First-principles data

Crystal & Space group & Method & Result \\
\hline
Be1 K2 Sb2 Sn1 & R3m, No. 160 & DFT (r2SCAN) & volume 32.1 Å³ per atom \\
Bi1 Ca1 Cl1 O2 & P2$_1$/m, No. 11 & hybrid DFT (HSE06) & net spin moment 0.00 μB/atom \\
S3 Sn1 Zr1 & Pnma, No. 62 & r²SCAN+rVV10 & m*$_{DOS}$,e 2.83 mₑ; m*$_e$ along the lightest axis 0.31 mₑ; electron effective mass in the heaviest direction 11.4 mₑ; splitting between the lowest and next conduction bands at the conduction band minimum 0.08 eV; hole DOS mass 1.25 mₑ; smallest principal effective mass of holes 0.60 mₑ \\
K4 Se2 Te1 & R$\bar{3}$m, No. 166 & r²SCAN+rVV10 & volumetric mass density 2.89 g/cc; E$_{hull}$ (compound itself excluded from the hull) 12 meV per atom; E$_{coh}$ 2.81 eV/atom \\